Computed values

Calculations on K2ThF6 (P-31m, trigonal) with PBE0 yield a computed bandgap of 9.31 eV.
Calculations on tetragonal KBr<sub>2</sub>F (P4/mmm) with hybrid DFT (HSE06) yield a computed bandgap of 2.47 eV.
Calculations on cubic MnF<sub>2</sub> (manganese difluoride) (Fm-3m) with HSE06+D3 yield a net magnetization of 0.00 μB per atom.
Calculations on trigonal KBa<sub>2</sub>Au<sub>2</sub>Bi (P-3m1) with r²SCAN+rVV10 yield a density of 7.66 g/cc, an energy above the lowest-energy combination of other phases of 88 meV atom⁻¹, an atomization energy per atom of 3.36 eV per atom and a N(E<sub>F</sub>) of 0.03 per eV per atom.
Calculations on rhombohedral CaMn<sub>4</sub>O<sub>5</sub> (R-3m) with r²SCAN+U yield a computed minimum direct band gap of 2.41 eV.
Calculations on trigonal Cs<sub>2</sub>TiVCl<sub>6</sub> (P-3m1) with r²SCAN+U+rVV10 yield a volume of 27.6 Å^3/atom.
With DFT (r2SCAN), we obtain for tetragonal UNi<sub>2</sub>Ge<sub>2</sub> (I4/mmm) a density of 10.30 g/cc, an energy above the lowest-energy combination of other phases of 13 meV atom⁻¹, an atomization energy per atom of 5.03 eV per atom and a N(E<sub>F</sub>) of 0.54 per eV per atom.
With r²SCAN+rVV10, we obtain for orthorhombic Rb<sub>2</sub>S<sub>3</sub> (rubidium trisulfide) (Cmc2<sub>1</sub>) a density of 3.01 g/cc, an energy above the lowest-energy combination of other phases of -43 meV atom⁻¹ and an atomization energy per atom of 3.15 eV per atom. As measured, Rb2S3 (Cmc21) has a density of 2.68 g/cm³.